Computed values

At the a collision-limit estimate on ωB97M-V//PBE0-D3(BJ) level, the gas-phase reaction Al(CF3)Cl2 → Al(CF3)Cl + Cl (remark: not checked against measurements) shows a log10 of an upper bound on the high-pressure rate constant in s⁻¹ (200 °C) of -37.4, a log10 of an upper bound on the high-pressure rate constant in s⁻¹ (300 °C) of -27.9 and a log10 of an upper bound on the high-pressure rate constant in s⁻¹ (400 °C) of -21.3. According to a collision-limit estimate on CCSD(T)//PBE0-D3(BJ), the gas-phase reaction Sb(vinyl)Cl2 → SbCl2 + vinyl (remark: not checked against measurements) has a log10 of an upper bound on the high-pressure rate constant in s⁻¹ (200 °C) of -11.5, a log10 of an upper bound on the high-pressure rate constant in s⁻¹ (300 °C) of -6.2 and a log10 of an upper bound on the high-pressure rate constant in s⁻¹ (400 °C) of -2.5. At the a collision-limit estimate on CCSD(T)//PBE0-D3(BJ) level, the gas-phase reaction Ru(CO)4(PEt3) → Ru(CO)4 + PEt3 (remark: not checked against measurements) shows a log10 of an upper bound on the high-pressure rate constant in s⁻¹ (200 °C) of -1.9, a log10 of an upper bound on the high-pressure rate constant in s⁻¹ (300 °C) of 1.9 and a log10 of an upper bound on the high-pressure rate constant in s⁻¹ (400 °C) of 4.6. According to a collision-limit estimate on PBE0-D3(BJ), the gas-phase reaction Sc(vinyl)3 → Sc(vinyl)2 + vinyl (remark: not checked against measurements) has a log10 of an upper bound on the high-pressure rate constant in s⁻¹ (200 °C) of -18.4, a log10 of an upper bound on the high-pressure rate constant in s⁻¹ (300 °C) of -11.9 and a log10 of an upper bound on the high-pressure rate constant in s⁻¹ (400 °C) of -7.4. At the a collision-limit estimate on ωB97M-V//PBE0-D3(BJ) level, the gas-phase reaction Y(OSiMe3)3 → Y(OSiMe3)2 + OSiMe3 (remark: not checked against measurements) shows a log10 of an upper bound on the high-pressure rate constant in s⁻¹ (200 °C) of -41.9, a log10 of an upper bound on the high-pressure rate constant in s⁻¹ (300 °C) of -31.4 and a log10 of an upper bound on the high-pressure rate constant in s⁻¹ (400 °C) of -24.0. According to a collision-limit estimate on PBE0-D3(BJ), the gas-phase reaction Co(acac)(C2H4)2 → Co(acac)(C2H4) + C2H4 (acac: acetylacetonato) (remark: not checked against measurements; a ground state's spin is unsure; at the collision or kT/h limit) has a log10 of an upper bound on the high-pressure rate constant in s⁻¹ (300 °C) of 13.1 and a log10 of an upper bound on the high-pressure rate constant in s⁻¹ (400 °C) of 13.1. According to a collision-limit estimate on ωB97M(2)//PBE0-D3(BJ), the gas-phase reaction TeH(iPr) → TeH + iPr (remark: not checked against measurements; spin-orbit coupling is treated only roughly) has a log10 of an upper bound on the high-pressure rate constant in s⁻¹ (200 °C) of -5.5, a log10 of an upper bound on the high-pressure rate constant in s⁻¹ (300 °C) of -1.4 and a log10 of an upper bound on the high-pressure rate constant in s⁻¹ (400 °C) of 1.4. According to a collision-limit estimate on CCSD(T)//PBE0-D3(BJ), the gas-phase reaction AlEt3(SMe2) → AlEt3 + Me2S (remark: not checked against measurements) has a log10 of an upper bound on the high-pressure rate constant in s⁻¹ (200 °C) of 10.3, a log10 of an upper bound on the high-pressure rate constant in s⁻¹ (300 °C) of 11.7 and a log10 of an upper bound on the high-pressure rate constant in s⁻¹ (400 °C) of 12.6. According to a collision-limit estimate on ωB97M-V//PBE0-D3(BJ), the gas-phase reaction Ga(OAc)3 → Ga(OAc)2 + OAc (remark: not checked against measurements) has a log10 of an upper bound on the high-pressure rate constant in s⁻¹ (200 °C) of -29.7, a log10 of an upper bound on the high-pressure rate constant in s⁻¹ (300 °C) of -21.0 and a log10 of an upper bound on the high-pressure rate constant in s⁻¹ (400 °C) of -14.9. At the a collision-limit estimate on CCSD(T)//PBE0-D3(BJ) level, the gas-phase reaction B(NMe2)2(OiPr) → B(NMe2)(OiPr) + NMe2 (remark: not checked against measurements) shows a log10 of an upper bound on the high-pressure rate constant in s⁻¹ (200 °C) of -29.0, a log10 of an upper bound on the high-pressure rate constant in s⁻¹ (300 °C) of -20.3 and a log10 of an upper bound on the high-pressure rate constant in s⁻¹ (400 °C) of -14.2. At the a collision-limit estimate on ωB97M(2)//PBE0-D3(BJ) level, the gas-phase reaction GeMe3(OMe) → GeMe3 + OMe (remark: not checked against measurements) shows a log10 of an upper bound on the high-pressure rate constant in s⁻¹ (200 °C) of -25.2, a log10 of an upper bound on the high-pressure rate constant in s⁻¹ (300 °C) of -17.5 and a log10 of an upper bound on the high-pressure rate constant in s⁻¹ (400 °C) of -12.2. At the a collision-limit estimate on r2SCAN-D4//PBE0-D3(BJ) level, the gas-phase reaction SnMe3(OH) → SnMe2(OH) + Me (remark: not checked against measurements) shows a log10 of an upper bound on the high-pressure rate constant in s⁻¹ (200 °C) of -10.2, a log10 of an upper bound on the high-pressure rate constant in s⁻¹ (300 °C) of -5.2 and a log10 of an upper bound on the high-pressure rate constant in s⁻¹ (400 °C) of -1.7.